Calculated properties

CaF2-type AuIn2(110), 11.8 Å film; PET-OMAD-S (machine-learned potential); specific surface energy 0.70 J/m2
tetragonal RuNiAgAl2 in I4mm, #107; PET-OMat-S (machine-learned potential); mean atomic volume 13.9 Å³ per atom
orthorhombic Co3NiSi8 in Cmmm, #65, neutral Si-site vacancy (VSi) (next to 3 Co and 1 Ni), 24-atom cell, from the pure elements; r2SCAN meta-GGA (remark: doubtful: it includes the strain energy of another functional's geometry); defect formation enthalpy ΔHf 2.56 eV
orthorhombic HfZrSi2O8 in Imm2, #44; DFT (PBEsol); max. Γ phonon freq. (computed cell) 885.3 cm^-1
trigonal NiTeSe(11-20) in P3m1, #156, 9.3 Å film; DFT (PBE); E_vac − EF 4.76 eV
monoclinic Y9Sc2InN12 in C2/m, #12; rVV10; computed largest gap near EF 0.521 eV; computed HOMO-LUMO gap 0.521 eV
Li6ZnO4 in P42/nmc, neutral H interstitial, 44-atom cell, from the pure elements; PBE+D3(BJ) (remark: doubtful: it includes the strain energy of another functional's geometry); defect formation enthalpy ΔHf 2.23 eV
orthorhombic Sn2GeSi in Pmm2, #25, As dopant on a Sn site (AsSn) (next to 2 Ge and 2 Sn), 25% As; r2SCAN meta-GGA; DOS near EF (about ±0.4 eV) 0.329 states/eV per atom
LaAl2Ge2 in P-3m1; LAK; DOS near EF (about ±0.4 eV) 0.339 states/eV per atom
trigonal Sc3C2F in P-3m1, #164; HSE06 hybrid DFT; computed smallest direct gap 1.210 eV
4H-Ag(0001) in P63/mmc, #194, 11.7 Å film; PBE+D3(BJ) (remark: doubtful: it includes the strain energy of another functional's geometry); specific surface energy 1.36 J/m2; vs experimental value: Ag (Fm-3m): mean surface energy = 1.14 J/m² (crystal-vapor)
HfO2, film with its surfaces parallel to the (001) planes, about 13 Å thick, with Se for the outermost O; HSE06@PBE; electron affinity 3.44 eV
monoclinic Ga2Al3P2As3 in Cm, #8; MACE-MPA-0 (machine-learned potential); Debye temperature ΘD from the average sound velocity 380.6 K
trigonal Ge3C in P3m1, #156, Bi dopant on a Ge site (BiGe) (site 6 of 6), 1 in 24; DFT (PBEsol); substitution energy E_sub 1.59 eV
rhombohedral ZnGeN2(11-20) in R3m, #160, 8.0 Å film; DFT (PBEsol); ionization potential 5.49 eV
InGaSe2 in Cm; PBE+D3(BJ); formation energy -0.46 eV/atom
LiLu2Pt in Fm-3m, (110) surface, 9.6 Å film; DFT (PBEsol); specific surface energy 1.17 J/m2
trigonal Ta3Nb3C2B4 in P-3m1, #164; r2SCAN meta-GGA; DOS near EF (about ±0.4 eV) 0.309 states/eV per atom
Na6S5O in P31m; PBEsol0; computed bandgap 2.78 eV
monoclinic SnGe2SiO8 in C2, #5; rigid-ion Morse (force field); bulk modulus B 8 GPa
rhombohedral Sb2Se2Te in R3m, #160, I dopant on a Te site (ITe), under -1% of biaxial strain in the (0001) plane, 25% I; r2SCAN+D3(BJ); computed largest gap near EF 0.329 eV; computed HOMO-LUMO gap 0.000 eV
Si2GeSn in R3m, (11-20) surface, 4.1 Å film, hydrogen-capped; DFT-LDA; electron affinity 3.18 eV
monoclinic Ga2AlN3 in Cm, #8, C dopant on a N site (CN) (site 4 of 6), 5.56% C; PBEsol+D3 (remark: doubtful: the moment doesn't fit the electron count, so bands are partly filled on this k-mesh); cell spin magnetic moment 0.823 μ_B; largest on-site spin moment 0.113 μ_B
SrPbCl4, (11-20) film, about 8 Å thick ({110} on the underlying cubic axes); PBE0@PBE; electron affinity 2.13 eV